According to r2SCAN+rVV10//rev-vdW-DF2, the reaction Al(N(CH3)2)(EtCp)* → Al(N(CH3)2)* + (EtCp)* on Al-terminated Ni2Al3(10-11) (remark: this method puts whole depositions too far uphill) has a reaction energy (each species adsorbed separately) of -0.26 eV. At the harmonic transition-state theory on optB88-vdW//rev-vdW-DF2 level, the elementary step SiBr2I2* + * → SiBrI2* + Br* on Mo5Si3(110) with Si termination (remark: the same calculation in rev-vdW-DF2 missed its lab check on barriers; a much lower path may exist; DFT didn't follow the whole path) shows a log10 of the forward rate constant in s⁻¹ (200 °C) of -3.5, a log10 of the forward rate constant in s⁻¹ (300 °C) of -0.6, a log10 of the forward rate constant in s⁻¹ (400 °C) of 1.5, a log10 of the backward rate constant in s⁻¹ (300 °C, per site at unit coverages) of -4.4 and a log10 of the reaction probability per collision from the gas (300 °C) of 0.0.